DFT results

compound, space group, case, theory, thermopower at 900 K for electron doping of 10²⁰ cm⁻³ within the constant scattering time approximation [uV/K], n-type conductivity mass at 900 K and a doping level of 10²⁰ cm⁻³ [mₑ], "N_v*K* for electrons (n = 10²⁰ cm⁻³, T = 900 K)", maximum n-type power factor at 900 K (τ = 10 fs) [μW/(cm K²)], "n-type PF_max (best axis, 900 K, τ = 10 fs) [μW/(cm K²)]", ratio of the maximum n-type power factor along the best axis to the worst-axis power factor at the same carrier concentration and 900 K
BiGeTe3, "Cmc2_1, #36", "temperature: 900, bands: hse06, doping: 20", "Boltzmann transport at a constant relaxation time (r2SCAN's bands fitted to HSE06's, with spin-orbit coupling)", -113, 0.43, 0.6, 9.0, 13.2, 13.3